When a Cl atom (in CH3AlCl; bonded to Al; accepting an H bond from O) of the adsorbed product of the step O-H* + AlMe2Cl → O-AlMeCl* + CH4 on hydroxyl-covered (0001) face of alpha-Al₂O₃ bearing 15.3 bridged OH groups per square nanometre (surface coverage 0.73 nm⁻²) is calculated with PBEsol ΔSCF on r2SCAN+rVV10 geometries (remark: its lab check passed, but had no case like this; the product may have lower forms), the chlorine 2p3/2 ionisation energy referred to the adsorbate-free surface's vacuum level after calibration against a single measured line is 202.11 eV.
We ran PBEsol ΔSCF on r2SCAN+rVV10 geometries on a Cl atom (bonded to 3 Ru of the surface; one of 2 alike) of reacted InCl3 (split into ClIn (on Ru) and 2 × Cl (on Ru)) on bare (0001)-oriented ruthenium surface (surface coverage 0.99 nm⁻²) (remark: its lab check passed, but had no case like this; other products may be lower) and found that its Cl 2p3/2 binding energy (referenced to the Fermi level, calibrated to one measured line) is 198.97 eV.
When a Cl atom (bonded to Mo, and to Ti of the surface; one of 2 alike) of intact adsorbed MoO2Cl2 on clean TiN(100) slab (surface coverage 0.86 nm⁻²) is calculated with RPBE ΔSCF on r2SCAN+rVV10 geometries (remark: its lab check passed, but had no case like this), the Cl 2p3/2 binding energy (referenced to the Fermi level, calibrated to one measured line) is 198.93 eV.
We ran r2SCAN ΔSCF on r2SCAN+rVV10 geometries on a Cl atom (in Cl5Si2; bonded to Si; Cl-Si 2.04 Å; one of 2 alike) of reacted Si2Cl6 (split into Cl5Si2 (on Hf and O) and Cl (on Hf)) on OH-terminated m-HfO₂(1̄11) (terminal OH: 2.3 nm⁻², bridging OH: 2.3 nm⁻²) (surface coverage 0.76 nm⁻²) (remark: its lab check passed, but had no case like this; other products may be lower) and found that its chlorine 2p3/2 ionisation energy referred to the adsorbate-free surface's vacuum level after calibration against a single measured line is 204.61 eV.
We ran RPBE ΔSCF on r2SCAN+rVV10 geometries on a Cl atom (bonded to 3 Mo of the surface; one of 4 alike) of reacted Si2Cl6 (split into 2 × ClSi (on Mo) and 4 × Cl (on Mo)) on bare Mo(110) (coverage 0.89 per nm²) (remark: its lab check passed, but had no case like this; other products may be lower) and found that its Cl 2p3/2 binding energy (referenced to the Fermi level, calibrated to one measured line) is 199.28 eV.
We ran PBEsol ΔSCF on r2SCAN+rVV10 geometries on a Cl atom (bonded to Ti, and to Al of the surface; one of 2 alike) of intact adsorbed TiCl4 on bare (111)-oriented aluminum surface (surface coverage 0.91 nm⁻²) (remark: its lab check passed, but had no case like this) and found that its Cl 2p3/2 binding energy (referenced to the Fermi level, calibrated to one measured line) is 198.89 eV.
When a Cl atom (bonded to 3 Rh of the surface) of reacted SiMe2Cl2 (split into C2H6ClSi (on Rh) and Cl (on Rh)) on bare Rh(111) (coverage 1.01 per nm²) is calculated with PBEsol ΔSCF on r2SCAN+rVV10 geometries (remark: its lab check passed, but had no case like this; other products may be lower), the Cl 2p3/2 binding energy (referenced to the Fermi level, calibrated to one measured line) is 198.78 eV.
We ran r2SCAN ΔSCF on r2SCAN+rVV10 geometries on a Cl atom (bonded to B, and to Al of the surface; one of 2 alike) of intact adsorbed BCl3 on clean NiAl(110) slab (surface coverage 1.08 nm⁻²) (remark: its lab check passed, but had no case like this) and found that its Cl 2p3/2 binding energy (referenced to the Fermi level, calibrated to one measured line) is 199.03 eV.
When a Cl atom (bonded to Mo; one of 4 alike) of intact adsorbed MoOCl4 on (0001)-oriented crystalline SiO₂ (α-quartz) with 9.7 geminal surface hydroxyls per nm² (surface coverage 0.70 nm⁻²) is calculated with HSE06 ΔSCF on r2SCAN+rVV10 geometries (remark: its lab check passed, but had no case like this), the chlorine 2p3/2 ionisation energy referred to the adsorbate-free surface's vacuum level after calibration against a single measured line is 204.97 eV.
When a Cl atom (in Cl3MoO; bonded to Mo, and to Ir of the surface; Cl-Mo 2.38 Å, Cl-surface Ir 2.42 Å) of reacted MoOCl4 (split into Cl3MoO (on Ir) and Cl (on Ir)) on bare Ir(111) (coverage 0.98 per nm²) is calculated with r2SCAN ΔSCF on r2SCAN+rVV10 geometries (remark: its lab check passed, but had no case like this; other products may be lower), the Cl 2p3/2 binding energy (referenced to the Fermi level, calibrated to one measured line) is 198.60 eV.
We ran PBEsol ΔSCF on r2SCAN+rVV10 geometries on a Cl atom (in Cl2Si; bonded to Si; one of 2 alike) of reacted SiHCl3 (split into Cl2Si (on Ru), H (on Ru) and Cl (on Al and Ru)) on clean RuAl(110) slab (surface coverage 1.00 nm⁻²) (remark: its lab check passed, but had no case like this; other products may be lower) and found that its Cl 2p3/2 binding energy (referenced to the Fermi level, calibrated to one measured line) is 198.60 eV.
When a Cl atom (in Cl2Si2; bonded to Si; one of 2 alike) of reacted Si2Cl6 (split into Cl2Si2 (on Si and Ti), 3 × Cl (on Ti) and Cl (on Si and Ti)) on bare C54-TiSi2(001) (coverage 0.64 per nm²) is calculated with PBEsol ΔSCF on r2SCAN+rVV10 geometries (remark: its lab check passed, but had no case like this; the thin slab distorts; the surface is metastable, as it has a lower form; other products may be lower), the Cl 2p3/2 binding energy (referenced to the Fermi level, calibrated to one measured line) is 198.83 eV.
When a Cl atom (in Cl2Si; bonded to Si; one of 2 alike) of the adsorbed product of the step N-SiCl3* + H → N-SiCl2* + HCl (earlier: SiCl4 binds at N-H and loses Cl as HCl) on (0001)-oriented β-Si₃N₄ with surface concentrations of 6.0 × 10¹⁴ NH₂/cm² and 6.0 × 10¹⁴ NH/cm² (surface coverage 0.67 nm⁻²) is calculated with HSE06 ΔSCF on r2SCAN+rVV10 geometries (remark: its lab check passed, but had no case like this; the product may have lower forms), the chlorine 2p3/2 ionisation energy referred to the adsorbate-free surface's vacuum level after calibration against a single measured line is 204.05 eV.
When a Cl atom (bonded to Si of the surface) of the adsorbed product of the step HfCl4 → HfCl3* + Cl* on bare Si(100), with buckled dimers (p(2×2)) (coverage 0.85 per nm²) is calculated with r2SCAN ΔSCF on r2SCAN+rVV10 geometries (remark: its lab check passed, but had no case like this; the product may have lower forms), the chlorine 2p3/2 ionisation energy referred to the adsorbate-free surface's vacuum level after calibration against a single measured line is 204.03 eV.
We ran PBEsol ΔSCF on r2SCAN+rVV10 geometries on a Cl atom (in Cl3Hf; bonded to Hf, and to Ti of the surface; one of 2 alike) of the adsorbed product of the step HfCl4 → HfCl3* + Cl* on bare (110) surface of rutile TiO₂ (surface coverage 0.87 nm⁻²) (remark: its lab check passed, but had no case like this; the product may have lower forms) and found that its chlorine 2p3/2 ionisation energy referred to the adsorbate-free surface's vacuum level after calibration against a single measured line is 204.32 eV.
When a Cl atom (bonded to Si; Cl-Si 2.19 Å) of intact adsorbed Si2Cl6 on pristine surface of amorphous InGaZnO₄ (surface coverage 0.86 nm⁻²) is calculated with r2SCAN ΔSCF on r2SCAN+rVV10 geometries (remark: its lab check passed, but had no case like this; one small patch, and a learned potential made the glass; at best metastable, as a reacted form is lower), the chlorine 2p3/2 ionisation energy referred to the adsorbate-free surface's vacuum level after calibration against a single measured line is 204.49 eV.
We ran RPBE ΔSCF on r2SCAN+rVV10 geometries on a Cl atom (in Cl2Sn; bonded to Sn, and to Ni of the surface) of reacted SnCl4 (split into Cl2Sn (on Ni and Si) and 2 × Cl (on Si)) on clean NiSi(010) slab (Miller indices referred to the Pnma cell with b shortest) (surface coverage 0.89 nm⁻²) (remark: its lab check passed, but had no case like this; the thin slab distorts; the surface is metastable, as it has a lower form; other products may be lower) and found that its Cl 2p3/2 binding energy (referenced to the Fermi level, calibrated to one measured line) is 198.09 eV.